Computed values

At the MACE-MPA-0 (machine-learned potential) level, In2Ga2NSb3 (space group R3m) shows an elastic constant C44 of 15.25 GPa.
According to DFT (PBEsol), rock-salt MoC (at a pressure of 3 GPa) has an elastic constant C44 of 123.5 GPa, a Poisson's ratio (Hill average) of 0.296, a longitudinal speed of sound in a polycrystal of 8.239 km/s, a transverse speed of sound in a polycrystal of 4.433 km/s and an elastic Debye temperature of 682.5 K. Measurements on MoC (hexagonal) at ambient pressure find a Poisson's ratio of 0.204. Measurements on MoC (phase not stated) at ambient pressure find a Debye temperature of 620 K.
According to DFT (PBE), Cd2AsI (space group R3m) has an elastic constant C44 of 1.93 GPa and a Poisson's ratio (Hill average) of 0.328.
According to EAM (force field), TiCuAl (space group P3m1) has an elastic constant C44 of 28.69 GPa, a Poisson's ratio (Hill average) of 0.336, a longitudinal speed of sound in a polycrystal of 5.230 km/s, a transverse speed of sound in a polycrystal of 2.600 km/s and an elastic Debye temperature of 346.7 K.
According to PET-OMat-S (machine-learned potential), Ce2SbBi (space group R-3m) has an elastic constant C44 of 34.31 GPa, a Poisson's ratio (Hill average) of 0.326, a longitudinal speed of sound in a polycrystal of 3.447 km/s, a transverse speed of sound in a polycrystal of 1.751 km/s and an elastic Debye temperature of 178.5 K.
According to PET-OMat-S (machine-learned potential), LiAlS2 (space group R3m) has an elastic constant C44 of 13.32 GPa.
At the EAM (force field) level, L10 FePt (space group P4/mmm) shows an elastic constant C44 of 87.69 GPa.
According to DFT (PBEsol), VRuSi (space group F-43m) has an elastic constant C44 of 45.84 GPa, a Poisson's ratio (Hill average) of 0.409, a longitudinal speed of sound in a polycrystal of 6.141 km/s, a transverse speed of sound in a polycrystal of 2.409 km/s and an elastic Debye temperature of 328.4 K.
According to SevenNet-l3i5 (machine-learned potential), Zn4SSeTe2 (space group P4/mmm) has an elastic constant C44 of 25.25 GPa, a Poisson's ratio (Hill average) of 0.311, a longitudinal speed of sound in a polycrystal of 3.850 km/s, a transverse speed of sound in a polycrystal of 2.017 km/s and an elastic Debye temperature of 242.1 K.
At the DFT-LDA level, rhombohedral Sb2Se3 shows an elastic constant C44 of 40.76 GPa.
According to PET-OMat-S (machine-learned potential), SrCu2S2 (space group I4/mmm) has an elastic constant C44 of 17.75 GPa, a Poisson's ratio (Hill average) of 0.337, a longitudinal speed of sound in a polycrystal of 4.638 km/s, a transverse speed of sound in a polycrystal of 2.298 km/s and an elastic Debye temperature of 293.2 K.
At the PET-OMat-S (machine-learned potential) level, NbTaN2 (space group P-6m2) shows an elastic constant C44 of 194.2 GPa, a Poisson's ratio (Hill average) of 0.230, a longitudinal speed of sound in a polycrystal of 7.399 km/s, a transverse speed of sound in a polycrystal of 4.379 km/s and an elastic Debye temperature of 648.9 K.